## ordered Mg0.5Hg0.5I [P63/mmc], V_I^0, 32-atom cell
DFT-LDA results
remark: doubtful: the moment doesn't fit the electron count, so bands are partly filled on this k-mesh
cell spin magnetic moment: 0.556 Bohr magnetons
highest spin magnetic moment among all atomic sites: 0.018 Bohr magnetons

## Sr2LuNbO6 double perovskite, V_Lu^0, 40-atom cell
r²SCAN+D3(BJ)-ATM results
cell spin magnetic moment: 3 Bohr magnetons
highest spin magnetic moment among all atomic sites: 0.515 Bohr magnetons

## Co2CuAl2 [R-3m], Ga_Co, 1 in 14
GGA-PBEsol results
remark: doubtful
cell spin magnetic moment: 9.584 Bohr magnetons

## Sb2AsS2 [C2/m], Ru_Sb (3-fold site), 1 in 12
DFT-LDA results
remark: doubtful
cell spin magnetic moment: 0.435 Bohr magnetons
highest spin magnetic moment among all atomic sites: 0.183 Bohr magnetons

## NaLi2AsO4 [Pmn21], P_O (site 2 of 3), 1 in 16
GGA-PBEsol results
cell spin magnetic moment: 1 Bohr magnetons
highest spin magnetic moment among all atomic sites: 0.397 Bohr magnetons

## RbCrCl3 [C2/c], Sb substituting for Cr (site 2 of 2), 1 in 8
GGA-PBEsol results
remark: not the ground state
cell spin magnetic moment: 29 Bohr magnetons
highest spin magnetic moment among all atomic sites: 3.469 Bohr magnetons

## Rb3ErP2O8 [P-3m1], Cs_Rb (12-fold site), 16.7% Cs
GGA-PBEsol results
cell spin magnetic moment: 6 Bohr magnetons
highest spin magnetic moment among all atomic sites: 2.856 Bohr magnetons

## ordered Ba0.5Ca0.5AgAs [P-3m1], Pb_Ag, 1 in 8
r²SCAN results
remark: doubtful: the moment doesn't fit the electron count, so bands are partly filled on this k-mesh
cell spin magnetic moment: 0.748 Bohr magnetons
highest spin magnetic moment among all atomic sites: 0.123 Bohr magnetons